DFT-r2SCAN gives Nb12RuAl3 (space group #47) a CIELAB lightness L* of 84, an a* value of 0.00, a b* coordinate in CIELAB colour space of 4 and a C*_ab of 4.
DFT-r2SCAN gives CaAgScS3 (space group #11) a per-atom electron population of the occupied Ag(4d) states of 9.7, an Ag 4d-band center vs. VBM (occupied states) of -4.44 eV, a per-atom electron population of the occupied Sc(3d) states of 1.6, a per-atom electron population of the occupied S(3p) states of 5.0 and a S 3p-band center vs. VBM (occupied states) of -2.89 eV.
r2SCAN+rVV10 gives Cs3Zr2P5S18 (space group #9) an electron DOS effective mass of 4.8 mₑ, a N_c at room temperature of 2.6e+20 cm^-3, an energy offset of the second conduction band from the first of 0.00 eV, a hole eff. mass of 11 mₑ, a hole density-of-states effective mass of 6.8 mₑ and a 300 K effective density of valence-band states N_V of 4.5e+20 cm^-3.
DFT-r2SCAN predicts that Y2Fe3Rh (space group #194) has a calculated E_g of 0.00 eV.
DFT-r2SCAN predicts that ZrRhGa (space group #62) has a mean imaginary part of the interband dielectric function from 800 to 2500 nm of 35.
DFT-r2SCAN gives CoNi2PdN (space group P4/mmm) a volume-normalised absorption cross-section of a small spherical particle in water over 400–700 nm of 19 μm²/μm³ and a volume-normalised absorption cross-section of a small spherical particle in water over 700–1350 nm of 5.9 μm²/μm³.
DFT-r2SCAN gives Ru2RhAl3 (space group #65) a per-atom electron population of the occupied Ru(4d) states of 7.6, an E_F-referenced center of mass of the occupied Ru 4d partial DOS of -2.06 eV, a per-atom electron population of the occupied Rh(4d) states of 8.5, an E_F-referenced center of mass of the occupied Rh 4d partial DOS of -2.74 eV, a per-atom electron population of the occupied Al(3p) states of 2.0 and an E_F-referenced center of mass of the occupied Al 3p partial DOS of -3.78 eV.
DFT-r2SCAN gives Pd6Pt2Sb (space group Immm) a nearest-neighbour spacing d(Pd–Pd) of 2.70 Å and a NN Pt–Sb separation of 2.70 Å.
r2SCAN+rVV10 predicts that CsLiUP2S8 (space group #167) has a magnetic moment of 0.00 μB per atom.
DFT-r2SCAN gives ScZr2 (space group #15) a CIELAB lightness L* of 82, an a* value of 1, a b* coordinate in CIELAB colour space of 0.00 and a C*_ab of 1.
DFT-r2SCAN gives LaMnZr2N4 (space group #63) a maximum sphere-projected spin moment of 2.92 μ_B.
DFT-r2SCAN gives the Mössbauer signal from 121Sb nuclei in half-Heusler TiFeSb a Sb IS vs. InSb of 2.77 mm/s and an electric quadrupole interaction parameter eQV_zz for antimony of 0.00 mm/s.
DFT-r2SCAN gives Ba2CuAu3As4 (space group P-4m2) a mean imaginary part of the interband dielectric function from 800 to 2500 nm of 20.
r2SCAN+U+rVV10 predicts that CsPb3Cu4Cl12 (space group R32) has a cell volume per atom of 30.8 A^3/atom.
r2SCAN+U gives Y5W2O12 (space group #12) a μ_0M_s of 0.046 T.
DFT-r2SCAN predicts that V5FeRu4 (space group P4/mmm) has a bare Drude plasma energy of 4.84 eV, a smallest principal Drude plasma energy ħω_p of 4.18 eV, a lowest plasmon energy of 10.96 eV, an α_s (opaque sample) of 37 %, a light transmittance τ_v of a 10 nm layer of 13 % and an energy width ΔE of the hyperbolic window of 0.00 eV.
DFT-r2SCAN gives CuAs2O4 (space group P42/mbc) a per-atom electron population of the occupied Cu(3d) states of 9.2, a Cu 3d-band center vs. VBM (occupied states) of -2.07 eV, a per-atom electron population of the occupied As(4s) states of 1.4, an As 4s-band center vs. VBM (occupied states) of -7.58 eV, a per-atom electron population of the occupied As(4p) states of 1.7 and an As 4p-band center vs. VBM (occupied states) of -4.32 eV.
DFT-r2SCAN predicts that WPt12Cu3 (space group #123) has a per-atom electron population of the occupied W(5d) states of 4.8, an E_F-referenced center of mass of the occupied W 5d partial DOS of -4.13 eV, a per-atom electron population of the occupied Pt(5d) states of 8.9, an E_F-referenced center of mass of the occupied Pt 5d partial DOS of -3.65 eV, a per-atom electron population of the occupied Cu(3d) states of 9.7 and an E_F-referenced center of mass of the occupied Cu 3d partial DOS of -2.26 eV.
DFT-r2SCAN predicts that Y2Au2In (space group #127) has an electronic density of states N(E_F) with SO coupling of 0.65 per eV per atom.
r2SCAN+rVV10 predicts that ZnIn2Se2S2 (space group #5) has a valence-band hole effective mass at an angle of 2° to a of 0.23 mₑ, a hole effective mass along the b axis of 1.0 mₑ and a valence-band hole effective mass at an angle of 2° to the reciprocal axis c* of 5.2 mₑ.
DFT-r2SCAN predicts that BaPd2In3 (space group #63) has a cell volume per atom of 24.2 A^3/atom.
r2SCAN+U predicts that CaCo(PO4)2 (space group #12) has an enthalpy of formation of -2.30 eV atom⁻¹.
r2SCAN+rVV10 shifted to the HSE06 gap gives Cs5CuP2 (space group #194) a calculated onset–gap separation (E_onset − E_gap) of 0.54 eV, a threshold energy for direct absorption of 10 per micrometer of 1.54 eV, a direct optical absorption coefficient α at λ = 589 nm of 13 per μm and an ideal solar cell efficiency η (thickness L = 0.5 μm, direct absorption) of 15.7 %.
DFT-r2SCAN predicts that RaBeSiO4 (space group #8) has an enthalpy of formation of -3.14 eV atom⁻¹.